According to DFT-r2SCAN, VSc2LiN4 (P21/c) (spin polarisation off) has a formation energy of -1.54 eV per atom.

According to DFT-r2SCAN, Ni2LiO4 spinel has a formation energy of -1.32 eV per atom.

According to r2SCAN+rVV10, K2HgSn (Cmcm) has a density of 4.53 g/cm³ and a cohesive energy of 1.83 eV/atom.

At the r2SCAN+rVV10 level, CuCF6 (P21) shows a largest atomic moment of 0.73 μB, a magnetisation of 0.00 T and a lead of parallel spins over the best other order of -25 meV per magnetic atom.

At the a test of r2SCAN+rVV10's magnetic order (no splitting calculated) level, NH4CrCl3 (P21/c) shows a mean altermagnetic splitting in HSE06 of 0.000 eV.

At the DFT-r2SCAN level, W3Ge2 (P4/mmm) shows a density of 15.12 g/cm³, an energy above competing phases of 102 meV/atom, a cohesive energy of 6.23 eV/atom and a states at Fermi level of 0.32 per eV per atom.

According to r2SCAN+rVV10, Al4As2Se3 (Cm) has a volume of 23.9 Å³ per atom.

According to DFT-r2SCAN, Ni2NbHf (P4/nmm) has a volume of 14.9 Å³ per atom.

At the DFT-r2SCAN level, V3Ca5O13 (P63/m) shows a largest atomic moment of 0.88 μB, a magnetisation of 0.00 T and a lead of parallel spins over the best other order of -12 meV per magnetic atom.

When MnB (Pnma) is measured, the density is 6.2 g/cm³ (288 K). According to DFT-r2SCAN, MnB (I41/amd) has a density of 6.50 g/cm³, an energy above competing phases of 12 meV/atom, a cohesive energy of 5.17 eV/atom and a states at Fermi level of 0.29 per eV per atom.

At the DFT-r2SCAN level, SnBi2BaS6 (P21/m) shows a density of 5.72 g/cm³ and a cohesive energy of 3.59 eV/atom.

At the r2SCANh level, ReCr2O5 (C2/c) shows a largest atomic moment of 2.32 μB, a magnetisation of 0.00 T and a lead of parallel spins over the best other order of -94 meV per magnetic atom.

According to DFT-r2SCAN, Nb2InSn (P2/m) has a density of 8.08 g/cm³, an energy above competing phases of 58 meV/atom, a cohesive energy of 4.75 eV/atom and a states at Fermi level of 0.90 per eV per atom.

At the DFT-r2SCAN level, antiperovskite Ce3AlN (Pm-3m) shows a density of 6.46 g/cm³, a cohesive energy of 4.94 eV/atom and a states at Fermi level of 1.154 per eV per atom.

According to DFT-r2SCAN, Fe4C (Cmmm) has a formation energy of 0.14 eV per atom.

According to r2SCAN+U, OsCrO4 (Pnc2) has a volume of 10.3 Å³ per atom.